First-principles data

1. In4 O9 Y2 (space group Cm, #8): r2SCAN+rVV10 (remark: doubtful: it includes the strain energy of another functional's geometry) ΔH_mix relative to Y₂O₃ (C2/m) and In₂O₃ (C2/m) -4.458 meV atom⁻¹
2. In2 O9 Y4 (space group Cm, #8): HSE06 (remark: doubtful: it includes the strain energy of another functional's geometry) ΔH_mix relative to Y₂O₃ (C2/m) and In₂O₃ (C2/m) 33.27 meV atom⁻¹